Relaxed structures from a DFT study of interstitial H near the interface of SiO2 on the polar faces of Al0.25Ga0.75N

They can include metastable forms and reference structures, such as a clean host or a free molecule. Learned potentials proposed many of the starting structures, and made any amorphous part.

A periodic cell (Al20Ga59H7N75O73Si33, net moment 1 μB), relaxed in HSE06:
267
Lattice="11.4786 0 0 -0.4415 11.4701 0 0.8757 -0.6175 24.9292" pbc="T T T"
N 2.286 8.838 0.436
N 8.48 7.186 0.493
N 4.604 11.058 0.574
N 9.383 4.159 0.669
N 6.226 4.893 0.731
N 3.282 5.715 0.698
N 0.145 6.444 0.686
N 5.412 7.928 0.672
N 1.016 3.392 0.834
N 10.738 9.56 0.83
N 7.76 10.318 0.833
N 1.859 0.411 0.86
N 10.352 1.14 0.924
N 7.203 1.903 0.857
N 4.113 2.694 0.945
Ga 8.011 5.408 1.239
Ga 1.906 7.027 1.247
Ga 10.279 7.709 1.22
Ga 4.078 9.293 1.199
Ga 6.771 0.084 1.335
Ga 3.724 0.846 1.296
Ga 11.136 4.697 1.319
Ga 7.199 8.511 1.298
Al 1.033 10.061 1.266
Al 0.574 1.656 1.447
Ga 8.987 2.396 1.391
Ga 2.768 3.974 1.407
Al 5.002 6.17 1.36
Al 9.467 10.854 1.41
Ga 5.889 3.17 1.486
N 8.006 5.442 3.223
N 1.948 7.002 3.232
N 10.249 7.711 3.193
N 7.13 8.478 3.239
N 4.08 9.218 3.196
N 1.076 9.975 3.181
N 6.744 0.086 3.282
N 3.7 0.85 3.266
N 0.602 1.643 3.307
N 8.941 2.405 3.331
N 2.782 3.994 3.338
N 11.143 4.685 3.263
N 4.98 6.21 3.259
N 9.415 10.789 3.283
N 5.881 3.202 3.395
Al 5.394 7.979 3.843
Ga 10.752 9.493 3.829
Ga 1.924 0.322 3.851
Ga 10.293 1.122 3.89
Ga 4.093 2.652 3.924
Ga 1.008 3.439 3.925
Ga 9.365 4.207 3.902
Al 6.291 4.968 3.906
Al 3.236 5.739 3.893
Ga 0.141 6.473 3.851
Ga 8.484 7.214 3.867
Al 2.357 8.747 3.854
Ga 7.628 10.27 3.884
Ga 4.543 11.013 3.892
Ga 7.177 1.87 3.95
N 1.901 0.328 5.795
N 10.275 1.108 5.821
N 9.409 4.209 5.847
N 6.288 4.957 5.802
N 3.2 5.735 5.797
N 0.154 6.438 5.822
N 8.482 7.229 5.814
N 5.377 8.009 5.75
N 2.368 8.718 5.776
N 10.73 9.497 5.775
N 7.578 10.297 5.838
N 7.148 1.832 5.886
N 4.078 2.64 5.859
N 0.969 3.443 5.855
N 4.556 10.994 5.852
Al 6.719 0.074 6.45
Ga 3.666 0.835 6.448
Ga 0.573 1.621 6.416
Ga 8.942 2.394 6.42
Al 11.15 4.686 6.431
Al 1.896 6.963 6.396
Ga 10.262 7.72 6.412
Al 4.104 9.238 6.415
Ga 1.018 10.009 6.4
Ga 9.385 10.777 6.387
Ga 5.847 3.175 6.483
Ga 2.755 3.939 6.459
Ga 8.042 5.449 6.493
Ga 4.974 6.232 6.482
Ga 7.136 8.491 6.455
N 6.702 0.089 8.343
N 0.589 1.581 8.348
N 8.934 2.384 8.338
N 11.144 4.652 8.316
N 1.894 6.932 8.3
N 4.131 9.203 8.321
N 9.375 10.765 8.318
N 3.625 0.87 8.392
N 5.811 3.208 8.447
N 2.788 3.886 8.405
N 7.991 5.422 8.446
N 10.22 7.73 8.354
N 7.092 8.457 8.417
N 1.007 10.054 8.362
N 5.02 6.221 8.473
Al 1.891 0.358 8.932
Ga 10.261 1.095 8.911
Ga 0.081 6.448 8.909
Ga 2.344 8.732 8.87
Ga 7.602 10.261 8.931
Ga 7.169 1.891 8.969
Al 4.076 2.627 9.004
Ga 0.995 3.376 9.009
Ga 9.376 4.156 9
Ga 3.242 5.662 9.032
Ga 10.686 9.505 8.958
Ga 4.489 11.015 9.002
Al 6.281 4.938 9.123
Ga 8.461 7.215 9.075
Al 5.38 7.985 9.112
N 1.833 0.339 10.814
N 10.236 1.11 10.816
N 11.591 6.478 10.83
N 2.289 8.689 10.827
N 7.226 1.875 10.913
N 4.071 2.63 10.871
N 9.396 4.099 10.92
N 10.684 9.529 10.947
N 7.639 10.263 10.854
N 0.961 3.292 10.956
N 3.167 5.71 11.021
N 8.476 7.221 11.022
N 4.469 10.953 10.959
N 6.291 4.918 11.099
N 5.316 8.03 11.079
Al 1.83 6.942 11.183
Ga 1.002 10.028 11.227
Ga 6.716 0.048 11.359
Ga 9.367 10.831 11.446
Al 0.498 1.514 11.47
Al 8.983 2.353 11.51
Ga 5.823 3.065 11.511
Ga 11.172 4.659 11.502
Ga 7.159 8.525 11.635
Ga 3.597 0.851 11.662
Ga 2.723 3.846 11.66
Ga 8.14 5.398 11.684
Ga 10.27 7.715 11.687
Al 3.926 9.259 11.661
Ga 4.942 6.209 11.804
O 11.682 0.934 13.085
O 6.916 0.077 13.189
O 9.301 2.17 13.21
H 2.751 3.842 13.19
O 11.406 5.183 13.222
H 10.48 7.886 13.201
O 3.053 9.282 13.215
H 6.256 1.301 13.31
O 5.644 2.153 13.286
O 8.736 5.338 13.4
O 7.38 9.037 13.389
O 4.995 6.194 13.646
O 9.035 11.094 13.686
Si 10.304 1.118 13.899
Si 7.455 10.517 13.979
Si 10.136 5.293 14.195
Si 3.222 9.3 14.831
Si 5.398 2.515 14.89
O 3.863 2.883 15.115
O 6.48 3.693 15.056
Si 4.364 6.401 15.116
O 4.285 10.491 15.051
O 10.264 4.051 15.223
O 10.206 6.594 15.201
O 3.088 5.377 15.272
O 3.795 7.889 15.294
O 10.726 1.515 15.409
O 6.925 10.618 15.504
O 1.283 3.314 15.664
O 5.82 1.253 15.783
Si 2.789 3.885 15.819
O 1.907 9.526 15.777
Si 5.88 -0.356 15.968
Si 11.195 2.986 15.966
O 7.979 5.596 16.107
Si 7.35 4.112 16.341
O 5.358 6.293 16.422
Si 9.138 6.722 16.391
O 8.746 8.303 16.573
O 10.985 9.729 16.711
O 8.373 2.963 16.816
Si 1.049 9.43 17.155
O 3.148 3.89 17.376
Si 9.547 9.442 17.417
O 5.108 10.658 17.463
O 10.845 3.037 17.56
O 6.276 4.179 17.558
O 8.646 10.766 17.71
Si 5.818 5.698 17.873
O 9.695 6.295 17.851
O 1.136 7.991 17.948
Si 9.322 2.958 18.142
O 1.556 10.579 18.207
O 7.127 6.312 18.658
Si 3.255 4.67 18.769
O 4.544 5.658 18.851
O 9.944 8.935 18.905
Si 5.526 -0.375 19.017
O 9.129 1.604 18.98
O 1.957 5.61 18.954
Si 8.66 5.815 19.007
Si 8.603 0.087 19.067
O 8.87 4.203 19.088
O 4.59 0.942 19.173
O 7.03 0.081 19.322
Si 1.502 7.123 19.29
Si 1.788 -0.336 19.726
O 3.447 3.468 19.809
O 2.17 1.219 19.928
O 4.599 9.784 19.857
O 2.744 7.875 19.991
Si 3.642 1.898 20.093
Si 10.076 9.858 20.233
O 11.299 10.894 20.154
O 11.746 6.914 20.345
O 9.098 6.5 20.39
O 8.777 10.792 20.357
Si 3.378 9.162 20.731
O 2.256 10.322 20.783
Si 10.366 7.157 21.142
O 10.233 8.752 21.377
O 4.34 1.938 21.541
O 5.79 -0.224 22.1
O 3.676 8.703 22.267
Si 5.241 1.18 22.618
O 10.219 6.506 22.655
O 5.367 4.217 23.204
O 1.589 7.307 23.222
O 6.173 8.639 23.152
O 11.496 4.254 23.28
O 2.764 4.714 23.321
O 10.187 1.921 23.371
O 6.43 1.956 23.399
O 8.787 4.118 23.362
O 7.429 6.269 23.386
O 1.539 0.878 23.498
O 4.692 6.621 23.528
O 8.746 8.343 23.539
Si 2.707 8.389 23.548
Ga 6.012 10.372 23.521
O 8.194 -0.556 23.57
O 10.327 10.362 23.646
O 4.118 0.65 23.74
Ga 7.024 3.736 23.715
Ga 1.194 5.571 23.662
Si 8.982 6.763 23.683
O 1.992 9.863 23.667
Si 10.207 3.465 23.783
Si 4.212 5.088 23.825
Si 6.167 7.237 23.825
Ga 11.272 0.605 23.875
Si 2.704 -0.057 24.032
Si 8.852 9.862 23.998
H 1.917 2.752 24.74
H 11.561 9.04 24.74
H 8.037 1.257 24.763
H 5.093 2.119 24.863

A periodic cell (Al20Ga59H7N75O73Si33, charge -1), relaxed in HSE06:
267
Lattice="11.4786 0 0 -0.4415 11.4701 0 0.8757 -0.6175 24.9292" pbc="T T T"
N 2.283 8.834 0.436
N 8.474 7.18 0.496
N 4.599 11.051 0.579
N 9.377 4.154 0.671
N 6.22 4.887 0.732
N 3.276 5.711 0.702
N 0.139 6.44 0.687
N 5.407 7.922 0.676
N 1.009 3.387 0.835
N 10.732 9.555 0.831
N 7.756 10.312 0.834
N 1.852 0.405 0.86
N 10.346 1.134 0.923
N 7.196 1.898 0.857
N 4.107 2.689 0.945
Ga 8.005 5.403 1.246
Ga 10.273 7.705 1.227
Ga 4.073 9.287 1.207
Ga 6.767 0.079 1.341
Ga 3.718 0.84 1.3
Ga 11.13 4.693 1.323
Ga 1.9 7.024 1.252
Ga 7.194 8.505 1.306
Al 1.028 10.055 1.27
Al 0.567 1.65 1.449
Ga 8.981 2.39 1.395
Ga 2.762 3.97 1.412
Al 4.997 6.164 1.366
Al 9.461 10.849 1.417
Ga 5.882 3.164 1.49
N 7.999 5.439 3.226
N 1.941 7.001 3.233
N 10.241 7.708 3.196
N 7.123 8.475 3.243
N 4.074 9.214 3.199
N 1.069 9.971 3.182
N 6.738 0.083 3.283
N 3.693 0.846 3.266
N 0.594 1.64 3.307
N 8.934 2.401 3.331
N 2.775 3.992 3.339
N 11.136 4.683 3.263
N 4.974 6.207 3.263
N 9.408 10.786 3.285
N 5.874 3.199 3.395
Ga 10.744 9.491 3.839
Ga 1.917 0.318 3.858
Ga 10.285 1.118 3.9
Ga 4.087 2.649 3.932
Ga 1 3.435 3.931
Ga 9.358 4.203 3.91
Al 6.284 4.964 3.915
Al 3.229 5.737 3.899
Ga 0.133 6.471 3.859
Ga 8.476 7.211 3.878
Al 5.387 7.976 3.855
Al 2.351 8.745 3.863
Ga 7.62 10.267 3.896
Ga 4.537 11.009 3.9
Ga 7.17 1.867 3.959
N 1.892 0.326 5.795
N 10.266 1.105 5.824
N 9.401 4.206 5.849
N 6.28 4.955 5.805
N 3.193 5.737 5.797
N 0.147 6.437 5.824
N 8.473 7.228 5.82
N 5.369 8.01 5.759
N 2.362 8.719 5.78
N 10.72 9.496 5.779
N 7.568 10.297 5.841
N 7.139 1.829 5.887
N 4.07 2.638 5.859
N 0.96 3.442 5.854
N 4.549 10.992 5.851
Ga 0.563 1.618 6.427
Ga 8.932 2.39 6.435
Al 11.142 4.684 6.441
Al 1.89 6.964 6.406
Ga 10.254 7.72 6.424
Al 4.098 9.242 6.435
Ga 1.008 10.009 6.413
Ga 9.373 10.775 6.405
Al 6.708 0.073 6.467
Ga 3.659 0.831 6.457
Ga 5.84 3.172 6.498
Ga 2.747 3.939 6.465
Ga 8.033 5.447 6.504
Ga 4.967 6.231 6.497
Ga 7.129 8.493 6.475
N 6.685 0.09 8.35
N 0.578 1.579 8.349
N 8.922 2.38 8.344
N 11.135 4.653 8.319
N 1.888 6.937 8.302
N 4.125 9.212 8.338
N 9.358 10.764 8.328
N 3.615 0.867 8.387
N 5.801 3.206 8.448
N 2.777 3.892 8.4
N 7.984 5.419 8.447
N 10.214 7.73 8.358
N 7.085 8.462 8.429
N 0.994 10.054 8.364
N 5.012 6.224 8.479
Al 1.885 0.359 8.943
Ga 10.249 1.092 8.93
Ga 0.077 6.449 8.92
Ga 2.335 8.738 8.887
Ga 7.156 1.883 9.005
Al 4.062 2.624 9.006
Ga 0.988 3.374 9.018
Ga 9.367 4.15 9.012
Ga 3.232 5.665 9.044
Ga 10.67 9.509 8.977
Ga 7.58 10.274 8.975
Al 6.272 4.933 9.138
Ga 8.454 7.212 9.085
Al 5.374 7.989 9.13
Ga 4.482 11.03 9.05
N 1.832 0.345 10.807
N 10.227 1.105 10.827
N 4.035 2.618 10.846
N 11.59 6.478 10.835
N 2.279 8.698 10.837
N 7.221 1.884 10.927
N 9.391 4.094 10.926
N 7.605 10.283 10.883
N 0.952 3.29 10.956
N 3.16 5.715 11.027
N 8.478 7.213 11.02
N 10.669 9.533 10.957
N 4.441 10.985 10.998
N 6.283 4.927 11.09
N 5.312 8.042 11.089
Al 1.826 6.95 11.206
Ga 0.989 10.045 11.232
Ga 6.681 0.106 11.505
Al 0.494 1.506 11.471
Al 8.967 2.347 11.528
Ga 11.168 4.655 11.505
Ga 9.338 10.83 11.486
Ga 5.795 3.068 11.568
Ga 7.166 8.529 11.647
Ga 3.604 0.885 11.693
Ga 2.725 3.835 11.663
Ga 8.129 5.391 11.691
Ga 10.263 7.715 11.696
Al 3.921 9.274 11.682
Ga 4.943 6.212 11.803
O 11.69 0.93 13.088
H 3.225 0.782 13.181
O 9.307 2.145 13.221
O 5.472 2.252 13.158
H 2.741 3.822 13.193
O 11.419 5.174 13.223
H 10.51 7.868 13.205
O 3.049 9.224 13.233
O 6.893 -0.133 13.263
O 8.752 5.309 13.4
O 7.548 8.898 13.407
O 5 6.208 13.642
O 9.069 11.051 13.659
Si 10.306 1.087 13.897
Si 7.501 10.39 13.99
Si 10.148 5.26 14.197
Si 5.434 2.411 14.736
Si 3.217 9.223 14.849
O 6.512 3.603 15.016
Si 4.353 6.333 15.112
O 4.355 10.321 15.086
O 3.916 2.74 15.212
O 10.3 4.013 15.219
O 10.207 6.556 15.211
O 3.144 5.242 15.261
O 3.659 7.764 15.315
O 10.718 1.467 15.416
O 7.003 10.468 15.534
O 5.898 1.157 15.648
O 1.31 3.219 15.659
Si 2.836 3.756 15.828
O 1.905 9.521 15.789
Si 5.516 11.045 15.916
Si 11.218 2.934 15.96
O 7.982 5.532 16.107
Si 7.34 4.036 16.307
O 5.372 6.277 16.407
Si 9.131 6.667 16.393
O 8.744 8.248 16.598
O 10.973 9.697 16.72
O 8.382 2.918 16.823
Si 1.042 9.413 17.156
O 3.1 3.834 17.407
Si 9.538 9.399 17.428
O 5.17 10.681 17.447
O 6.265 4.131 17.526
O 10.859 2.999 17.556
O 8.638 10.72 17.737
Si 5.826 5.651 17.844
O 9.699 6.242 17.852
O 1.135 7.976 17.958
Si 9.336 2.919 18.136
O 1.54 10.564 18.213
O 7.13 6.253 18.656
Si 3.253 4.645 18.767
O 4.549 5.623 18.824
O 9.952 8.903 18.919
Si 5.54 -0.371 18.993
O 9.156 1.567 18.986
O 1.967 5.599 18.974
Si 8.664 5.764 19.005
Si 8.604 0.06 19.082
O 8.884 4.155 19.101
O 4.592 0.939 19.165
Si 1.507 7.111 19.296
O 7.035 0.082 19.361
Si 1.784 -0.347 19.728
O 3.452 3.463 19.837
O 4.595 9.788 19.837
O 2.168 1.209 19.925
O 2.746 7.872 19.998
Si 3.643 1.887 20.086
Si 10.078 9.833 20.241
O 11.3 10.874 20.173
O 9.102 6.462 20.387
O 11.752 6.897 20.355
O 8.778 10.762 20.374
Si 3.385 9.164 20.723
O 2.26 10.32 20.787
Si 10.363 7.132 21.138
O 10.229 8.725 21.385
O 4.335 1.914 21.541
O 5.784 -0.243 22.11
O 3.679 8.704 22.264
Si 5.237 1.165 22.618
O 10.212 6.49 22.659
O 5.359 4.207 23.211
O 1.592 7.301 23.22
O 6.174 8.63 23.158
O 11.493 4.247 23.284
O 2.758 4.708 23.327
O 6.426 1.946 23.397
O 10.185 1.915 23.371
O 8.779 4.105 23.363
O 7.426 6.261 23.391
O 1.535 0.872 23.499
O 4.69 6.613 23.529
O 8.744 8.335 23.542
Si 2.708 8.386 23.543
Ga 6.007 10.362 23.532
O 8.19 -0.564 23.574
O 10.322 10.355 23.642
O 4.114 0.642 23.745
Ga 7.017 3.725 23.719
Ga 1.188 5.568 23.664
Si 8.979 6.756 23.687
O 1.988 9.858 23.665
Si 10.201 3.458 23.785
Si 4.206 5.081 23.83
Si 6.163 7.228 23.83
Ga 11.267 0.598 23.876
Si 2.699 -0.064 24.034
Si 8.849 9.855 24
H 1.911 2.748 24.741
H 11.555 9.035 24.741
H 8.03 1.25 24.763
H 5.084 2.113 24.864
